Computed values

## α-cristobalite SiO2(101) with 4.9 NH2 per nm², reaction N-H* + RuCp2 → N-Ru(C5H5)* + CpH (RuCp2 = bis(cyclopentadienyl)ruthenium), 1.63 nm² cell
r²SCAN+rVV10 results
remark: the slab has a lower form; the surface is metastable, as it has a lower form
Ru–N bond length of the newly formed bond in the product: 1.98 Å

## Si(100)-(2×1) surface with one NH2 and one H per dimer and all NH2 groups aligned on one side of the row, reaction N-H* + RuCp2 → N-Ru(C5H5)* + CpH (RuCp2 = bis(cyclopentadienyl)ruthenium), 1.18 nm² cell
r²SCAN+rVV10 results
Ru–N bond length of the newly formed bond in the product: 1.92 Å